First-principles data

## SiC [P63mc], 4H polytype, in biaxial tension in (0001), equal strains in the plane, free along its normal
r2SCAN meta-GGA results
interatomic distance of the most elongated Si-C neighbor pair at 0% applied biaxial strain: 1.885 angstrom
interatomic distance of the most elongated Si-C neighbor pair at 0.8% applied biaxial strain: 1.897 angstrom
interatomic distance of the most elongated Si-C neighbor pair at 2% applied biaxial strain: 1.915 angstrom
interatomic distance of the most elongated Si-C neighbor pair at 4% applied biaxial strain: 1.946 angstrom
interatomic distance of the most elongated Si-C neighbor pair at 6% applied biaxial strain: 1.978 angstrom
interatomic distance of the most elongated Si-C neighbor pair at 8% applied biaxial strain: 2.010 angstrom

## 180-degree domain wall lying in (110) in ferroelectric Pca21 ZrO$_{2}$, with the tetragonal pattern reversed and the polar layers in register
HSE06 on r²SCAN+rVV10 geometries results
remark: not checked against measurements
DW energy: 199.8 mJ/m²
activation energy for concerted one-step motion of the full wall with oxygen crossing the cation plane: 44.2 mJ/m²

## reaction of adsorbed WOCl$_{4}$ with adsorbed AlH$_{2}$ to form adsorbed WOCl$_{3}$ and AlH$_{2}$Cl on W(110)
RPBE//rev-vdW-DF2 results
remark: close to its periodic image, so may depend on the cell's size; the barrier may be far too high, as the path may not begin at the reactant's lowest pose; only an estimate, as no saddle converged
reaction barrier referenced to the separately adsorbed reactants: 0.58 eV

## the transition state of the gas-phase protolysis AlH(CH3)2 + HI → AlH(CH3)I + CH4, singlet path
ωB97X-D3(BJ) results
abs(ν$_{imag}$): 551 cm⁻¹
total Hirshfeld charge of the reactant 1 fragment: -0.08 e

## (0001) surface of β-Si$_{3}$N$_{4}$ terminated by OH (6.0 nm⁻²) and NH (6.0 nm⁻²), etch step (*N)2(*NH)Si(OH) + H2O(g) → (*N)2Si(OH)2···*NH2 (H2O adding across the Si-N back bond (to *NH)), 1.50 nm² surface cell
HSE06-D3(BJ)//r²SCAN+rVV10 with a ωB97M-V cluster correction results
remark: not checked against measurements; the surface is metastable, as it has a lower form
initial-state adsorption energy E$_{ad}$ (negative for binding): -0.56 eV
E(product) − E(separated reactants): 0.99 eV

## clean (111) surface of iridium, Zr atom (bonded to 4 Cl, and to 2 Ir of the surface) of intact adsorbed ZrCl4, adsorbed at an areal density of 0.98/nm²
PBEsol ΔSCF on r²SCAN+rVV10 geometries results
remark: its lab check passed, but had no case like this; its calibration, in a metal, may not carry over; less sure for a transition metal in a compound
Zr 3d5/2 binding energy (referenced to the Fermi level, calibrated to one measured line): 180.24 eV

## P substituting for Sc at the Σ5 (310)[001] symmetric tilt grain boundary in L12 Al3Sc, 1.89 solute atoms per nm²
r²SCAN + Landauer transport results
remark: this method missed its lab check on pure metals' clean boundaries; may not be converged
solute-induced increase in specific grain boundary resistance: 0.44 fΩ m²
RA product: 2.23 fΩ m²
mean reflection coefficient for electrons: 56.4 %
areal Landauer conductance: 0.2523 ×10¹⁵ S/m²

## missing Ge atom in free-standing puckered monolayer GeS
rev-vdW-DF2 results
thermodynamically stable charge state with the Fermi level at mid-gap: 0.00 e

## cubic NiSi$_{2}$ [Fm$\bar{3}$m, #225], free-standing 3.11 nm thick (111) film, 30 atomic layers thick, Si surface and Ni subsurface layers on each side, 0.78 Å apart before relaxation
r2SCAN meta-GGA results
relaxed d_1,2 (top layer = 1): 0.708 angstrom
relaxed d_2,3 (top layer = 1): 0.696 angstrom
relaxed d_3,4 (top layer = 1): 1.588 angstrom

## GaN (P63mc) with Te on 2.08% of the N sites (9.2×10²⁰ cm⁻³), periodic array of neutral dopants, at the undoped r2SCAN lattice, no spin-orbit coupling
HSE06 on r²SCAN geometries results
remark: not checked against measurements
zone-folding-corrected Fermi velocity ratio v$_{F}$(doped)/v$_{F}$(undoped band): 0.99
unfolded spectral weight at the Fermi level: 87 %
Te contribution to the band at the Fermi level: 0.6 %
projected weight of the undoped band on the atom to be replaced, at the Fermi surface: 1.4 %

## amorphous InGaZnO4 with 6.9 OH per nm², surface In atom (bonded to 4 O, and to Cl of the adsorbate; 1.4 Å below the adsorbate-free surface's top heavy atom) beside intact adsorbed Si2Cl6, coverage 0.86 per nm²
r²SCAN+rVV10 results
remark: one small patch, and a learned potential made the glass; the surface is metastable, as it has a lower form; at best metastable, as a reacted form is lower; a bond of the surface opens
smallest bonded In–O distance: 2.00 angstrom
longest In–O bond: 2.15 angstrom
distance from surface In to the bonded Cl atom of the adsorbate: 2.79 angstrom

## wurtzite AlN [P63mc], C on N's site next to Si on Al's site, in its lowest form at each charge
DD-r²SCAN results
remark: not checked against measurements
P$_{min}$ (q = 0), lowest principal value of the elastic dipole tensor P$_{ij}$ (P > 0 for expansion): -0.3 eV
middle principal value of the elastic dipole tensor P$_{ij}$ at q = 0 (positive = expands the crystal): 0.1 eV
highest principal component of the elastic dipole tensor, P$_{max}$ (charge state 0, positive for expansion of the host): 1.0 eV